Calculated properties

Compound; Symmetry; System; Functional; Remark; Result; experiment
La2ThScNi3Cu; Pmm2, no. 25; -; r²SCAN; -; heat of formation -0.3 eV/atom; -
rhenium technetium carbide Re4TcC3; P6_3/mmc, no. 194; -; r²SCAN; -; heat of formation 0.0 eV/atom; -
strontium tin selenide Sr2SnSe5; P2_12_12, no. 18; -; r²SCAN+rVV10; -; "D_calc 5.30 g/cm3; signed distance to the hull of all other phases (positive above) -21 meV per atom; cohesion energy 4.00 eV/atom"; density 5.34 g/cm³ (orthorhombic, 200 K, calculated from X-ray cell)
molybdenum chromium aluminum silicide MoCrAl3Si; C2, no. 5; -; r²SCAN; -; "signed distance to the hull of all other phases (positive above) 106 meV per atom; density of states at the Fermi level 0.42 per eV per atom"; -
yttrium indium selenide YInSe3; R3m, no. 160; -; HSE06; -; calculated band gap Eg 1.6 eV; -
lithium niobium oxide Li5Nb8O16; P-3m1, no. 164; -; PBEsol; -; bulk modulus 101 GPa; -
AuCu3-type ScIn3; Pm-3m; -; r²SCAN; -; "D_calc 7.14 g/cm3; signed distance to the hull of all other phases (positive above) -18 meV per atom; cohesion energy 3.20 eV/atom; density of states at the Fermi level 0.52 per eV per atom"; -
manganese cobalt carbide MnCoC; P2_1/c, no. 14; -; r²SCAN; -; "shear modulus 82 GPa; Young modulus 216 GPa"; -
(10-12) Ba2Th3CSb3 surface; P6_3/mcm, no. 193; alternative termination; r²SCAN; -; surface energy σ 0.6 J/m^2; -
ZnSc3GaAl2O10; C2/c, no. 15; -; HSE06; -; calculated band gap Eg 4.7 eV; -
gallium antimonate; P-42_1m, no. 113; -; G₀W₀@r²SCAN; -; calculated G0W0 band gap 3.68 eV; -
lithium iron arsenide LiFe5As4; C2/m, no. 12; -; r²SCAN; -; "maximum local magnetic moment 2.81 Bohr magnetons; net magnetization 0.00 T; Fermi-level spin polarization magnitude 0.00 %; ferromagnetic stabilization energy relative to the lowest competing magnetic order -7.4 meV per magnetic atom"; -
La5Sn3Se; P63/mcm; -; LDA; -; bulk modulus 60 GPa; -
magnesium beryllium tin phosphide MgBeSn2P4; I-4, no. 82; (116) slab; r²SCAN; may be polar; surface energy σ 0.9 J/m^2; -
GeSiS4; I-4, no. 82; -; r²SCAN; -; "D_calc 2.72 g/cm3; signed distance to the hull of all other phases (positive above) 9 meV per atom; cohesion energy 3.97 eV/atom"; -
Na4In2Te3; R-3m; (01-12) surface; r²SCAN+rVV10; -; valence band maximum below the vacuum level 3.6 eV; -